Computed values

| formula | symmetry | functional | ΔHf [eV atom⁻¹] |
|---|---|---|---|
| BiInH6 | Fm-3m | DFT (PBEsol) | 0.4 |